Compound  Symmetry  System  Method  Remark  Result
MoRu  P-6m2  -  PBE  -  near-Fermi-level density of states (DOS, window half-width ≈ 0.2 eV) 0.940 states/eV per atom; average electron speed at the Fermi level 4.818 10⁵ m/s
loellingite FeAs2  -  (1 0 0)-oriented surface, thickness t = 10.5 Å  PBEsol  -  γ_surf 2.38 J m⁻²
HfTaTe4  P2/m  sheet, 1 layer  PET-OMat-S (machine-learned potential)  doubtful: it includes the strain energy of another functional's geometry  heat of formation -0.57 eV per atom
SnPtTeSSe2  -  atomically thin sheet  PBEsol  doubtful  VBM depth below vacuum 5.36 eV